{"compound": "cubic Y2O3", "space_group": "Ia-3", "system": "Cu on Y's site, charge -1, spin 1/2, on the Y site with 6 O at a mean 2.28 Å, about C1 symmetry, nucleus: Cu with 4 O at 1.96 to 2.13 Å, part of the defect and with the most spin", "method": "HSE06", "remark": "transition-metal guests' couplings missed their lab check; much of the isotropic part may be the PAW potential's error; the orbital term is left out, and may be large", "copper-63 hyperfine interaction along the principal axis of weakest coupling [MHz]": 37.1, "intermediate-magnitude principal value of the ⁶³Cu hyperfine tensor [MHz]": -119, "⁶³Cu principal hyperfine coupling constant (largest in magnitude) [MHz]": -868, "A_iso^core(⁶³Cu) [MHz]": -233}